DFT results

At the DFT-HSE06 level, $\mathrm{Be_{Al}}$–$\mathrm{S_{N}}$ in AlN (charge +1, spin 1/2, about Cs symmetry, nucleus: N with 4 Al at 1.89 to 1.90 Å, 2.89 Å from the atom with the most spin, mean of 2 alike) shows an isotropic hyperfine parameter A$_{iso}$ of ¹⁴N of 3.70 MHz, a ¹⁴N dipolar HFCC A$_{dip}$ (A∥ = A$_{iso}$ + 2A_dip) of 2.60 MHz, an e²Qq/h (¹⁴N) of 0.24 MHz, an asymmetry parameter η of 0.36, a net spin within the atom's Voronoi cell of 0.045 electrons and a N$_{s}$↑ − N$_{s}$↓ in the atom's PAW sphere of 0.002 electrons. According to r2SCAN on HSE06 geometries, N on O's site next to N on O's site in cubic Y2O3 (Ia-3) (charge +2, spin 1, about C2 symmetry, nucleus: Y with 5 O at 2.17 to 2.28 Å and 1 N at 2.56 Å, 2.56 Å from the atom with the most spin, mean of 4 alike) (remark: the isotropic part lacks core polarization) has a ⁸⁹Y isotropic hyperfine coupling constant of -10.1 MHz and a ⁸⁹Y dipolar hyperfine coupling constant T (A∥ = A$_{iso}$ + 2T) of -1.44 MHz. According to LAK, interstitial H in a TiN(001)/m-HfO$_{2}$(010)/TiN(001) stack with an excess of 3.7 O per nm² (interface 1, 4.5 Å between the defect and the outermost electrode plane, in m-phase HfO$_{2}$, 9.4·10¹³ cm⁻²) (remark: one site in one model) has a defect-induced gain in Bader electrons of the electrode of 0.55 and a net Bader charge of the H atom of 0.61 e. At the PBE0-D3(BJ)//ωB97X-D3(BJ) level, the gas-phase proton-transfer reaction SiHCl(OH)$_{2}$ + H$_{2}$O → SiH(OH)$_{3}$ + HCl shows a reaction enthalpy ΔH$_{r}$ (298 K) of -4.7 kJ mol⁻¹. According to HSE06//r2SCAN+rVV10, the reaction H(surface) + HF(g) → F(surface) + H2(g) on Ge(111), H-capped at every top Ge atom, with F in place of 7.2 H per nm² (surface area of 1.25 nm² per cell) (remark: r2SCAN+rVV10 missed its lab check on metals) has an avg. reaction energy, zero to current coverage of -0.08 eV and an incremental reaction energy, averaged from 4.8 per nm² up to this coverage of 0.05 eV. According to DFT (LDA), tetragonal P42/nmc Hf$_{0.75}$Zr$_{0.25}$O$_{2}$ with Gd substituting 6.25% of the cation sites and charge-compensating vacancies on 1.56% of the O sites (unstressed, disorder represented by a single Hf$_{23}$Zr$_{7}$Gd$_{2}$O$_{63}$ quasirandom cell) (remark: not checked against measurements) has an average ion-clamped dielectric constant ε$_{∞}$ of 5.25. According to r2SCAN+rVV10, the band of the bend of OH bonded to two Hf (the 3rd highest in wavenumber of 5 such; 2 modes per cell) at the reacting site before the step O-H* + RuCp2 → O-Ru(C5H5)* + CpH on hydroxylated m-HfO$_{2}$($\bar{1}$11) with 2.3 terminal and 2.3 bridging OH groups per nm² (in-plane cell area of 1.3 nm²) (remark: such values missed their lab check in r2SCAN+rVV10) has an intensity-weighted band center in the harmonic approximation of 832 cm⁻¹ and a harmonic frequency ω of the deuterated analog (D for H) of 625 cm⁻¹. At the rev-vdW-DF2 level, the band of the symmetric C-H stretch of CH3 bonded to O (one mode per cell) at the reacting site after the step O-H* + SiMe3(OMe) → O-SiMe2(OMe)* + CH4 on OH-terminated amorphous SiO$_{2}$ (4.1 OH nm⁻²) (in-plane cell area of 1.5 nm²) (remark: such values missed their lab check in r2SCAN+rVV10; one small patch, and a learned potential made the glass; the product may have lower forms) shows a wave number (harmonic) of 2936 cm⁻¹. According to RPBE//rev-vdW-DF2, H$_{2}$* → 2 H* on Al/Ir-terminated IrAl(110) at 8.8 CH$_{3}$ nm⁻² precoverage (in-plane cell area 1.02 nm²) (remark: the barrier may be too low, as DFT didn't follow the whole path) has a reaction barrier measured from the adsorbed reactant of 1.69 eV, an activation barrier for the back reaction starting from separately adsorbed products of 2.05 eV and a TS energy vs. gas-phase reactant of 1.70 eV. According to DFT-r2SCAN, a $\mathrm{P_{i}}$ center in cubic Mo$_{3}$Al (Pm$\bar{3}$n) (phosphorus in its most stable position, adjacent to 3 Mo and 2 Al, off-site displacement of host Mo, uptake from PH$_{3}$ with H$_{2}$ evolution) (remark: not checked against measurements) has a solution energy E$_{sol}$ excluding zero-point energy of 4.34 eV and a heat of solution with zero-point correction of 4.17 eV. According to DFT-HSE06, Sc on Hf's site next to Sc on Hf's site in HfZrO4 (Pc) (polar orthorhombic phase, Hf and Zr in alternate (001) planes, charge -1, spin 1/2, about C1 symmetry, nucleus: Sc with 7 O at 2.06 to 2.30 Å, part of the defect, 2.25 Å from the atom with the most spin) (remark: not checked against measurements; this charge is never the stable one) has a scandium-45 quadrupole coupling constant (QCC) of 14.1 MHz and an asymmetry parameter η of 0.43. According to RPBE, an isolated Al adatom on the bare ZrN(100) surface (remark: the same calculation in r2SCAN+rVV10 missed its lab check on barriers; the program warned about an electronic state) has an E$_{d}$ (hopping, easiest direction) of 1.044 eV. According to RPBE on r2SCAN geometries, dissolved Ga in orthorhombic RhSi (Pnma) (Δμ$_{i}$ ≤ 0 and vacancy E$_{f}$ ≥ 0 as the only bounds on the rich limits, no limits from other compounds) (remark: the same calculation in r2SCAN missed its lab check) has an equilibrium activation energy Q for diffusion via Si vacancies in the Rh-rich limit, measured from its lowest-energy site of 1.97 eV and an equilibrium E$_{a}$ for Si-vacancy-assisted diffusion from the ground-state site, Si-rich of 3.55 eV. At the optB88-vdW//rev-vdW-DF2 level, the conversion of adsorbed 1,3-cyclohexadiene into cyclo[CH$_{2}$CHCHCHCHCH]* and H* on Rh(111) precovered with 9.9 F/nm² (1.01 nm² cell, chd: 1,3-cyclohexadiene) (remark: the same calculation in rev-vdW-DF2 missed its lab check on clean surfaces' barriers; any barrier to entering the layer is left out) shows a TS energy vs. gas-phase reactant of -2.40 eV. According to rev-vdW-DF2, the reaction Si2H6* → 2 SiH3* on Si-terminated tetragonal MoSi2(112) precovered with 2.4 (CH3)3CN per nm² (in-plane cell area 1.65 nm²) (remark: this method missed its lab check on clean surfaces' barriers; the clean surface's cell may differ in width) has a coverage-induced shift of the transition-state energy from its clean-surface value, both relative to the gas phase of 0.79 eV. At the DFT-r2SCAN level, a $\mathrm{Cr_{i}}$ center in cubic BAs (lowest-energy structure on the migration pathway) (remark: not checked against measurements) shows a one third of the trace of the isotropic elastic dipole tensor, Tr(P)/3, in the +1 charge state with the Fermi energy at the valence-band edge (positive if the defect expands the lattice) of 13.1 eV. At the LAK with a full core hole on r2SCAN geometries level, an O atom (neighbours Ga at 1.84 Å (which has 4 O), Ga at 1.96 Å (5 O), In at 2.12 Å (5 O)) in amorphous In-Ga mixed oxide with a molar In-to-Ga ratio of 1:5 (defect-free, melt-quenched sample 7, broadened by 1 eV, energy scale aligned to the experimental peak of ZnO) (remark: not checked against measurements; a learned potential made the glass) shows an O K-edge σ$_{abs}$ at peak 1 of 3 of 1.01 Mb, an O K-edge absorption cross section at the 2nd of 3 peaks of 0.75 Mb and a maximum cross-section of the 3rd of 3 peaks in the O K-edge absorption spectrum of 0.66 Mb. According to r2SCAN+rVV10, the etch reaction FeF3(s) + 3 Hacac(g) → Fe(acac)3(g) + 3 HF(g) of crystalline FeF$_{3}$ (R-3c) (remark: another spin state is close in energy) has an overall reaction energy per atom removed of 1.69 eV. At the DD-PBE0 on HSE06 geometries level, $\mathrm{Ca_{Ga}}$–$\mathrm{Cd_{Ga}}$ in GaN (charge +1, spin 3/2, about C1 symmetry, nucleus: Cd with 4 N at 2.12 to 2.17 Å, part of the defect, 4.01 Å from the atom with the most spin) (remark: a state with opposed spins is lower; the ground state is unsure; the isotropic part lacks core polarization) shows an isotropic part of the hyperfine interaction with cadmium-111 of 219 MHz and an anisotropic ¹¹¹Cd hyperfine coupling constant b (A∥ = a + 2b) of -8.25 MHz. According to DD-r2SCAN, $\mathrm{Ge_{C}}$–$\mathrm{Mg_{C}}$ in cubic diamond (C) (net magnetization 1 μB (q = +1), 0 μB (q = 0)) (remark: it has rearranged away from the named sites; such values missed their lab check) has a relaxation energy in charge state +1, from the equilibrium geometry of charge state 0 of 0.14 eV, a HR factor, q = +1, starting at the q = 0 geometry of 2.8, a ħΩ (charge +1, +1/0 configuration coordinate) of 49 meV, a relaxation energy in charge state 0, from the equilibrium geometry of charge state +1 of 0.23 eV, a HR factor, q = 0, starting at the q = +1 geometry of 3.7 and a ħΩ (charge 0, +1/0 configuration coordinate) of 63 meV. At the rev-vdW-DF2 level, an ordered monolayer of C6H6O (R-OH → RO* + H*, R = phenyl, H* on a surface anion) on bare rutile GeO$_{2}$(110) (coverage 2.8 molecules nm⁻², 1 per surface cell) (remark: this kind of calculation missed its lab check; sensitive to the slab's thickness; such tilts were far too large) shows a chain tilt angle from the surface normal of 49 degrees. At the r2SCAN+rVV10 level, the reaction S-H* + ZnEt2 → S-ZnEt* + C2H6 (first ligand exchange) on zb-ZnS(110) at one H$_{2}$S per top-layer Zn, with 1/3 of the H$_{2}$S dissociated into SH and H (A = 1.22 nm² per surface cell) (remark: the reference surface relaxed to a lower form) shows a Zn-S internuclear distance across the new bond in the optimized product structure of 2.37 Å. At the DFT-HSE06 level, $\mathrm{Si_{As}}$–$\mathrm{V_{Ga}}$ in GaAs (lowest-energy configuration for each charge state) (remark: the pair may not be bound; a charge isn't stable at this strain) shows an E$_{f}$(ε) − E$_{f}$(0) for charge state q = -3 with E$_{F}$ at the VBM, biaxial strain ε = +2% in the (001) plane, most favorable orientation of -335 meV. At the B3LYP-D4/C-PCM with no outer waters level, aqueous [Cr(C6H6O7)(H2O)4]⁺ (octahedral, quartet, ligand bound by 1 alcohol O and 1 carboxyl O, protonated at carboxyl O ×2; ligand, in any protonation state: citrate) shows a d(Cr–O, ligand alcohol) of 1.868 Å, a Cr-O(carboxy) bond length of 1.939 Å, a shortest chromium–water bond length of 2.029 Å and a longest Cr–OH2 bond length of 2.081 Å.